Computed values

When the V_Sc–S complex in scandium trialuminide (Pm3̄m, cubic) (S neighboring 4 Al and 1 Sc, vacancy creation included, reference states: S₂(g) for added S, elemental scandium for removed Sc) is calculated with r2SCAN meta-GGA (remark: not checked against measurements), the energy of solution ΔE_sol (ZPE not included) is 2.17 eV and the ZPE-corrected solution energy is 2.20 eV.